Computed values

CsGaH4 (F-43m); DFT-PBEsol (remark: without LO-TO splitting); highest phonon wavenumber at q = 0 (without LO–TO splitting) 1778 cm^-1
ScHfP₂ (P4/mmm); DFT (r2SCAN); average volume per atom 18.2 A^3/atom
ordered In₀.₂₅Al₀.₇₅Sb (I4̄2m), -2% (100) biaxial strain; PET-OMAD-S (machine-learned potential); energy relative to the unstrained structure 5.569 meV per atom; ⟨σ_∥⟩ (tension positive) -1.483 GPa
Cu₂InAlSe₄ (I4̄), +0.75% (001) biaxial strain; DFT (LDA); energy relative to the unstrained structure 0.518 meV per atom; ⟨σ_∥⟩ (tension positive) 0.560 GPa